Computed values

Calculations on LiCo₂O₄ in P2/m with r²SCAN+U yield a density of 4.83 g/cm³ and an energy above competing phases of 48 meV/atom.
With r2SCAN, we obtain for β-Ga₂O₃ a density of 5.93 g/cm³, an energy above competing phases of -343 meV/atom and a cohesive energy of 4.93 eV/atom. When it is measured, the density is 5.88 g/cm³ (β, X-ray density) and the cohesive energy is 4.9031 eV per atom (β, monoclinic, 0 K).
Calculations on RaNi₂As₂ in I4/mmm with r2SCAN yield a density of 7.78 g/cm³, an energy above competing phases of 1 meV/atom, a cohesive energy of 3.98 eV/atom and a states at Fermi level of 0.71 per eV per atom.
Calculations on TiAuSn in F-43m with r²SCAN+rVV10 yield a density of 9.56 g/cm³, an energy above competing phases of 119 meV/atom, a cohesive energy of 4.34 eV/atom and a states at Fermi level of 1.50 per eV per atom.
With r2SCAN, we obtain for Ga₁₅AlO₁₆(OH)₁₆ in P2 a density of 5.38 g/cm³, an energy above competing phases of 28 meV/atom and a cohesive energy of 4.47 eV/atom.
With r2SCAN, we obtain for Sr₃SiO₅ in P4/ncc a density of 4.72 g/cm³, an energy above competing phases of 6 meV/atom and a cohesive energy of 5.91 eV/atom.
With r2SCAN, we obtain for NaTeF5 in Cm a density of 3.81 g/cm³ and a cohesive energy of 3.61 eV/atom.
Calculations on V₂Mo₂O₁₁ in P1̄ with r²SCAN+rVV10 yield a density of 4.15 g/cm³, an energy above competing phases of 20 meV/atom and a cohesive energy of 5.81 eV/atom.